Calculated properties

Within LDA, WSSe (S-W-Se upward) sliding atop WSSe (Se-W-S upward) from AbA BcB to AbA CaC stacking (under a vertical pressure of 4 GPa, sites lettered from the bottom, anions in capitals) (remark: the same calculation in r2SCAN+rVV10 missed its lab check) is found to have a shear domain wall width (Frenkel-Kontorova model) of 2.46 nm.

parallel bilayer WSi₂N₄ sliding AbBcBbA BcCaCcB → AbBcBbA CaAbAaC (sites lettered from the bottom, anions in capitals) (under a vertical pressure of 8 GPa, sites lettered from the bottom, anions in capitals) was studied in LDA (remark: the same calculation in r2SCAN+rVV10 missed its lab check), where its shear domain wall width (Frenkel-Kontorova model) equals 4.01 nm.

Within r2SCAN+rVV10, a bilayer of MoSSe (Se-Mo-S from the bottom) on MoSSe (S-Mo-Se from the bottom) sliding from AbA BcB to AbA CaC stacking (under a vertical pressure of 2 GPa, sites lettered from the bottom, anions in capitals) (remark: this method missed its lab check) is found to have a shear domain wall width (Frenkel-Kontorova model) of 3.20 nm.

a bilayer of α-In2Se3-type In2Te3 (fourfold side up) on α-In2Se3-type In2Te3 (fourfold side down) sliding from AbBcA BaCcB to AbBcA CbAaC stacking (sites lettered from the bottom, anions in capitals) was studied in LDA (remark: the same calculation in r2SCAN+rVV10 missed its lab check; a layer's own planes slip at some shifts, so it may keep its form only by symmetry), where its shear domain wall width (Frenkel-Kontorova model) equals 2.54 nm.